Computed values

r2SCAN gives Ru substituting for Co at the Σ3 (112)[1-10] symmetric tilt grain boundary in fluorite CoSi2 (0.96 solute atoms per nm²) (remark: not checked against measurements) a ΔE_seg, most stable site, referenced to the like site in bulk CoSi2 (negative for binding) of -1.02 eV.